DFT results

N on O's site next to a vacancy of Mg in MgO [Fm-3m] (charge 0, spin 1/2, about Cs symmetry, nucleus: Mg with 5 O at 2.03 to 2.16 Å and 1 N at 2.21 Å, 2.21 Å from the atom with the most spin, mean of 2 alike) was studied in PBEsol on HSE06 geometries (remark: this charge is never the stable one), where its CQ(²⁵Mg) equals 3.01 MHz and its net spin within the atom's Voronoi cell equals -0.001 electrons. A Mg–Al defect pair (Mg_Ga–Al_Ga) in β-Ga₂O₃ [C2/m, No. 12] (charge +1, spin 1, on the Ga site with 6 O at a mean 2.00 Å and the Ga site with 6 O at a mean 2.00 Å, about C1 symmetry, nucleus: Mg with 6 O at 1.96 to 2.16 Å, part of the defect, 2.14 Å from the atom with the most spin) was studied in HSE, where its CQ(²⁵Mg) equals -10.4 MHz, its asymmetry parameter of the electric-field-gradient (EFG) tensor equals 0.71, its net spin within the atom's Voronoi cell equals -0.007 electrons, its s-projected spin magnetization within the atom's PAW sphere equals -0.002 electrons, its l = 1 component of the spin population in the atom's PAW sphere equals -0.002 electrons and its d contribution to the site's PAW-sphere spin magnetisation equals -0.001 electrons. Within HSE, a Mg–Li defect pair (Mg_Al–Li_Al) in AlN (charge 0, spin 3/2, about Cs symmetry, nucleus: Mg with 4 N at 2.00 to 2.08 Å, part of the defect, 2.08 Å from the atom with the most spin) is found to have a CQ(²⁵Mg) of 11.6 MHz, an asymmetry parameter of the electric-field-gradient (EFG) tensor of 0.14, a net spin within the atom's Voronoi cell of 0.015 electrons, a s-projected spin magnetization within the atom's PAW sphere of -0.001 electrons, a l = 1 component of the spin population in the atom's PAW sphere of 0.004 electrons and a d contribution to the site's PAW-sphere spin magnetisation of 0.004 electrons. A Mg–Mg defect pair (Mg_B–Mg_B) in zincblende BN (charge 0, spin 1, about C2v symmetry, nucleus: Mg with 4 N at 1.81 to 1.86 Å, part of the defect, 1.86 Å from the atom with the most spin, mean of 2 alike) was studied in DD-PBE0 on HSE06 geometries (remark: probably depends on the cell's size), where its CQ(²⁵Mg) equals 13.5 MHz and its net spin within the atom's Voronoi cell equals 0.026 electrons. A Mg–Ca defect pair (Mg_Al–Ca_Al) in sapphire (Al₂O₃) (charge -1, spin 1/2, about C1 symmetry, nucleus: Mg with 6 O at 1.91 to 2.21 Å, part of the defect, 1.99 Å from the atom with the most spin) was studied in HSE, where its CQ(²⁵Mg) equals 7.25 MHz, its asymmetry parameter of the electric-field-gradient (EFG) tensor equals 0.88, its net spin within the atom's Voronoi cell equals -0.004 electrons, its s-projected spin magnetization within the atom's PAW sphere equals -0.002 electrons and its l = 1 component of the spin population in the atom's PAW sphere equals -0.002 electrons. A Mg–In defect pair (Mg_Ga–In_Ga) in GaN (charge 0, spin 1/2, about C1 symmetry, nucleus: Mg with 4 N at 2.03 to 2.05 Å, part of the defect, 2.05 Å from the atom with the most spin) was studied in HSE (remark: may not be the lowest state of this charge; the cell is far too small for this state; sensitive to the k-mesh), where its CQ(²⁵Mg) equals 2.47 MHz, its asymmetry parameter of the electric-field-gradient (EFG) tensor equals 0.70, its net spin within the atom's Voronoi cell equals 0.000 electrons, its s-projected spin magnetization within the atom's PAW sphere equals -0.001 electrons and its d contribution to the site's PAW-sphere spin magnetisation equals 0.001 electrons. Within DD-PBE0 on HSE06 geometries, a Sc–Mg defect pair (Sc_Si–Mg_Si) in 4H-SiC (4H polytype, charge -1, spin 1, on the hexagonal site of Si and the quasi-cubic site of Si, about C1 symmetry, nucleus: Mg with 4 C at 2.06 to 2.14 Å, part of the defect, 2.09 Å from the atom with the most spin) (remark: the ground state is unsure) is found to have a CQ(²⁵Mg) of -13.4 MHz and a net spin within the atom's Voronoi cell of 0.071 electrons.